compound  functional  remark  segregation energy from its most stable site in bulk Al (negative if bound) [eV]
diffusion of Ni within the plane of the Σ3 (111)/[1-10] symmetric tilt GB of FCC Al  DFT-r2SCAN  this method missed its lab check  0.01